Computed values

Ca2NiZn2 [Ibam] by DFT (r2SCAN) => bandwidth of hyperbolic dispersion 0.00 eV, mean imaginary dielectric constant ε₂ due to interband transitions at wavelengths of 800 to 2500 nm 44
C12H18Au2CuN6 [No. 4] by r2SCAN+rVV10 => net magnetization 0.00 Bohr magnetons per atom
Fe6NiIr [No. 123] by DFT (r2SCAN) => optical absorption per unit volume of a small spherical particle in water between 400 and 700 nm 15 μm²/μm³, optical absorption per unit volume of a small spherical particle in water between 700 and 1350 nm 4.2 μm²/μm³
UO2Cl2 [No. 62] by DFT (r2SCAN) => shear modulus G 17.1 GPa, Young's modulus E 42.5 GPa, ν 0.25, density ρ 5.25 g/cm3, incompressibility K 23.7 GPa, universal anisotropic index 1.9; vs measured: density 5.43 g/cm³
C22H18Br2N2O8 [No. 12] by r2SCAN+rVV10 => formation energy -0.35 eV atom⁻¹
CsAuCmTe3 [No. 63] by r2SCAN+rVV10 => cell volume per atom 35.3 Å³ per atom
VIr5 [No. 65] by DFT (r2SCAN) => optical absorption per unit volume of a small spherical particle in water between 400 and 700 nm 6.8 μm²/μm³, optical absorption per unit volume of a small spherical particle in water between 700 and 1350 nm 2.2 μm²/μm³
C20H6F10N2 [P-1] by r2SCAN+rVV10 shifted to the HSE06 gap => refractive index at 589 nm at 27° to the c axis 1.47, n(589 nm) at 31° from the b axis 1.93, RI at 589 nm (vibration direction 48° from a) 3.03